First-principles data

scalar-relativistic LDA predicts that a pair of neutral Mn and Ge atoms in vacuum (lowest electronic state found, spin-unrestricted) (remark: unlike r2SCAN's) has a number of excess majority-spin electrons at a distance of 1.4 Å of 3.
scalar-relativistic LDA gives a pair of neutral Sr and Zr atoms in vacuum (lowest electronic state found, spin-unrestricted) (remark: unlike r2SCAN's) a number of excess majority-spin electrons at a distance of 2 Å of 0.00 and a number of excess majority-spin electrons at a distance of 2.2 Å of 0.00.
scalar-relativistic PBE0 predicts that an isolated pair of neutral Be and Cd atoms (lowest electronic state found, spin-unrestricted) (remark: unlike r2SCAN's) has a number of excess majority-spin electrons at a distance of 1.8 Å of 0.00.
scalar-relativistic LDA gives a pair of neutral C and Si atoms in vacuum (lowest electronic state found, spin-unrestricted) (remark: unlike r2SCAN's) a number of excess majority-spin electrons at a distance of 0.125 Å of 0.00 and a number of excess majority-spin electrons at a distance of 1.4 Å of 0.00.
scalar-relativistic ωB97M-V predicts that a pair of neutral Br and Mo atoms in vacuum (lowest electronic state found, spin-unrestricted) (remark: unlike r2SCAN's) has a number of excess majority-spin electrons at a distance of 0.3 Å of 1, a number of excess majority-spin electrons at a distance of 1.5 Å of 3 and a number of excess majority-spin electrons at a distance of 1.6 Å of 3.
scalar-relativistic r2SCAN gives a pair of neutral Nb and Tc atoms in vacuum (lowest electronic state found, spin-unrestricted) (remark: spin-contaminated, so the true ground state's may differ) a number of excess majority-spin electrons at a distance of 0.4 Å of 0.00, a number of excess majority-spin electrons at a distance of 0.8 Å of 0.00, a number of excess majority-spin electrons at a distance of 1.1 Å of 0.00, a number of excess majority-spin electrons at a distance of 1.2 Å of 0.00, a number of excess majority-spin electrons at a distance of 1.3 Å of 0.00 and a number of excess majority-spin electrons at a distance of 1.4 Å of 0.00.
scalar-relativistic LDA predicts that a pair of neutral Na and Nb atoms in vacuum (lowest electronic state found, spin-unrestricted) (remark: unlike r2SCAN's) has a number of excess majority-spin electrons at a distance of 0.2 Å of 0.00, a number of excess majority-spin electrons at a distance of 1.1 Å of 0.00, a number of excess majority-spin electrons at a distance of 2 Å of 4, a number of excess majority-spin electrons at a distance of 2.2 Å of 4 and a number of excess majority-spin electrons at a distance of 2.4 Å of 4.
scalar-relativistic r2SCAN gives an isolated pair of neutral Se and Cd atoms (lowest electronic state found, spin-unrestricted) a number of excess majority-spin electrons at a distance of 0.3 Å of 0.00, a number of excess majority-spin electrons at a distance of 0.35 Å of 2, a number of excess majority-spin electrons at a distance of 0.45 Å of 2, a number of excess majority-spin electrons at a distance of 0.6 Å of 2, a number of excess majority-spin electrons at a distance of 0.8 Å of 0.00 and a number of excess majority-spin electrons at a distance of 0.9 Å of 0.00.
scalar-relativistic r2SCAN gives an isolated pair of neutral Al and Co atoms (lowest electronic state found, spin-unrestricted) a number of excess majority-spin electrons at a distance of 1.1 Å of 0.00, a number of excess majority-spin electrons at a distance of 1.2 Å of 0.00, a number of excess majority-spin electrons at a distance of 1.3 Å of 0.00, a number of excess majority-spin electrons at a distance of 1.4 Å of 2, a number of excess majority-spin electrons at a distance of 1.5 Å of 2 and a number of excess majority-spin electrons at a distance of 1.6 Å of 2.
scalar-relativistic Hartree-Fock predicts that an isolated pair of neutral Rh and Cs atoms (lowest electronic state found, spin-unrestricted) (remark: unlike r2SCAN's) has a number of excess majority-spin electrons at a distance of 0.5 Å of 2, a number of excess majority-spin electrons at a distance of 0.6 Å of 4, a number of excess majority-spin electrons at a distance of 0.7 Å of 2, a number of excess majority-spin electrons at a distance of 0.9 Å of 2 and a number of excess majority-spin electrons at a distance of 2.2 Å of 2.
scalar-relativistic r2SCAN gives a pair of neutral Hg and Pb atoms in vacuum (lowest electronic state found, spin-unrestricted) a number of excess majority-spin electrons at a distance of 1.8 Å of 2, a number of excess majority-spin electrons at a distance of 2 Å of 2, a number of excess majority-spin electrons at a distance of 2.2 Å of 2, a number of excess majority-spin electrons at a distance of 2.4 Å of 2, a number of excess majority-spin electrons at a distance of 2.6 Å of 2 and a number of excess majority-spin electrons at a distance of 2.8 Å of 2.
scalar-relativistic r2SCAN predicts that a pair of neutral Ru and Re atoms in vacuum (lowest electronic state found, spin-unrestricted) (remark: spin-contaminated, so the true ground state's may differ) has a number of excess majority-spin electrons at a distance of 0.35 Å of 1 and a number of excess majority-spin electrons at a distance of 0.8 Å of 3.
scalar-relativistic Hartree-Fock gives an isolated pair of neutral Na and Au atoms (lowest electronic state found, spin-unrestricted) (remark: unlike r2SCAN's) a number of excess majority-spin electrons at a distance of 1.2 Å of 2.
scalar-relativistic r2SCAN gives a pair of neutral Mn and Ag atoms in vacuum (lowest electronic state found, spin-unrestricted) a number of excess majority-spin electrons at a distance of 0.6 Å of 2, a number of excess majority-spin electrons at a distance of 0.7 Å of 2, a number of excess majority-spin electrons at a distance of 0.8 Å of 2, a number of excess majority-spin electrons at a distance of 0.9 Å of 2, a number of excess majority-spin electrons at a distance of 1 Å of 2 and a number of excess majority-spin electrons at a distance of 1.1 Å of 2.
scalar-relativistic r2SCAN predicts that a pair of neutral Br and Os atoms in vacuum (lowest electronic state found, spin-unrestricted) has a number of excess majority-spin electrons at a distance of 1.4 Å of 1, a number of excess majority-spin electrons at a distance of 1.5 Å of 3, a number of excess majority-spin electrons at a distance of 1.6 Å of 3, a number of excess majority-spin electrons at a distance of 1.8 Å of 3, a number of excess majority-spin electrons at a distance of 2 Å of 3 and a number of excess majority-spin electrons at a distance of 2.2 Å of 3.
scalar-relativistic r2SCAN predicts that a pair of neutral K and Fe atoms in vacuum (lowest electronic state found, spin-unrestricted) has a number of excess majority-spin electrons at a distance of 0.5 Å of 1, a number of excess majority-spin electrons at a distance of 0.6 Å of 1, a number of excess majority-spin electrons at a distance of 0.7 Å of 1, a number of excess majority-spin electrons at a distance of 0.8 Å of 1, a number of excess majority-spin electrons at a distance of 0.9 Å of 1 and a number of excess majority-spin electrons at a distance of 1 Å of 1.
scalar-relativistic MP2 gives an isolated pair of neutral Cd and Tl atoms (lowest electronic state found, spin-unrestricted) (remark: unlike r2SCAN's) a number of excess majority-spin electrons at a distance of 1.2 Å of 3.
scalar-relativistic Hartree-Fock gives a pair of neutral Sr and I atoms in vacuum (lowest electronic state found, spin-unrestricted) (remark: unlike r2SCAN's) a number of excess majority-spin electrons at a distance of 0.6 Å of 3.
scalar-relativistic r2SCAN gives a pair of neutral He and Hf atoms in vacuum (lowest electronic state found, spin-unrestricted) a number of excess majority-spin electrons at a distance of 0.1 Å of 6, a number of excess majority-spin electrons at a distance of 0.125 Å of 6, a number of excess majority-spin electrons at a distance of 0.15 Å of 6, a number of excess majority-spin electrons at a distance of 0.2 Å of 6, a number of excess majority-spin electrons at a distance of 0.25 Å of 4 and a number of excess majority-spin electrons at a distance of 0.3 Å of 4.
scalar-relativistic PBE0 predicts that an isolated pair of neutral Be atoms (lowest electronic state found, spin-unrestricted) (remark: unlike r2SCAN's) has a number of excess majority-spin electrons at a distance of 1.8 Å of 0.00.
scalar-relativistic ωB97M-V predicts that a pair of neutral K and Hf atoms in vacuum (lowest electronic state found, spin-unrestricted) (remark: unlike r2SCAN's) has a number of excess majority-spin electrons at a distance of 0.4 Å of 1 and a number of excess majority-spin electrons at a distance of 0.8 Å of 3.
scalar-relativistic r2SCAN gives a pair of neutral Al and Pb atoms in vacuum (lowest electronic state found, spin-unrestricted) a number of excess majority-spin electrons at a distance of 2 Å of 1, a number of excess majority-spin electrons at a distance of 2.2 Å of 3 and a number of excess majority-spin electrons at a distance of 2.4 Å of 3.
scalar-relativistic PBE0 gives an isolated pair of neutral Mn and Ga atoms (lowest electronic state found, spin-unrestricted) (remark: unlike r2SCAN's) a number of excess majority-spin electrons at a distance of 1.1 Å of 0.00.
scalar-relativistic ωB97M-V gives a pair of neutral Ni and Zn atoms in vacuum (lowest electronic state found, spin-unrestricted) (remark: unlike r2SCAN's) a number of excess majority-spin electrons at a distance of 0.8 Å of 4.